DFT results

Q: What does r2SCAN give for neutral interstitial hydrogen in monoclinic indium gallium antimonide (InGa<sub>4</sub>Sb<sub>5</sub>) (Cm) (relative to the pure elements, supercell of 30 atoms) (remark: doubtful: it includes the strain energy of another functional's geometry)?
A: The defect formation energy is 1.48 eV.

Q: What does PBEsol give for neutral interstitial nitrogen in rhombohedral CoPd intermetallic (R-3m) (32-atom supercell, Pd-rich conditions) (remark: doubtful)?
A: The defect formation energy is 0.64 eV.